DFT results

- DyReN2 (C2/m): r2SCAN (remark: 4f moments left out) magnetic moment 0.00 μB per atom
- Sr4SnS5 (#139): HSE06 magnetic moment 0.00 μB per atom
- LuBi(BO3)2 (#148): r2SCAN magnetic moment 0.00 μB per atom
- NaTl3Se4 (#124): r2SCAN+rVV10 magnetic moment 0.00 μB per atom
- LiAlI4 (I-4): r2SCAN+rVV10 magnetic moment 0.00 μB per atom
- K4LiNb3O10 (P63mc): r2SCAN magnetic moment 0.00 μB per atom
- NaCu2Si (R-3m): r2SCAN magnetic moment 0.00 μB per atom
- AgBiHgI6 (#5): r2SCAN+rVV10 magnetic moment 0.00 μB per atom
- SrBi5 (#123): r2SCAN magnetic moment 0.00 μB per atom
- La3MnBi5 (#193): r2SCAN+rVV10 magnetic moment 0.43 μB per atom
- KAgZnS2 (#119): r2SCAN magnetic moment 0.00 μB per atom
- Sr4Zr3(CN2)10 (#18): r2SCAN magnetic moment 0.00 μB per atom
- Mg5HgGa3Al (#160): PBE magnetic moment 0.00 μB per atom
- NaBeSi (#129): r2SCAN magnetic moment 0.00 μB per atom
- XeCl2 (Ibam): r2SCAN+D3 magnetic moment 0.00 μB per atom
- Cs2TeO3 (P-3): r2SCAN magnetic moment 0.00 μB per atom
- CrPSe3 (#12): r2SCAN magnetic moment 0.00 μB per atom
- Cu5AuI6 (#21): optB86b-vdW magnetic moment 0.00 μB per atom
- KSbTe2 (#166): r2SCAN magnetic moment 0.00 μB per atom
- LiSr2CuP2 (#59): r2SCAN magnetic moment 0.00 μB per atom
- ZrNbTlC (P-3m1): r2SCAN magnetic moment 0.00 μB per atom
- Cd2ZnTeO6 (#146): HSE06 magnetic moment 0.00 μB per atom
- SrPt2Si2 (#139): r2SCAN magnetic moment 0.00 μB per atom
- LiBaIn4 (#51): r2SCAN magnetic moment 0.00 μB per atom